crystal & symmetry & theory & result & expt. \\
\hline
Cs$_{2}$PtHg & Fm$\bar{3}$m & r2SCAN+rVV10 & volume 35.3 Å³ per atom & - \\
Cu$_{4}$TiS$_{4}$ & I$\bar{4}$2m & r2SCAN, on the structure from HSE06 & electronic permittivity in r2SCAN 8.69 & - \\
Sr$_{3}$Ga$_{2}$P$_{4}$ & Pnnm & HSE06 hybrid DFT & computed least direct gap 1.19 eV; density 3.87 g/cm³ & Sr3Ga2P4 (monoclinic, C2/c): density 3.931 g/cm³ (single crystal, 200 K, X-ray density) \\
Ni$_{3}$Fe$_{2}$Te$_{2}$O$_{12}$ & R3 & r2SCAN meta-GGA & volume 10.3 Å³ per atom & - \\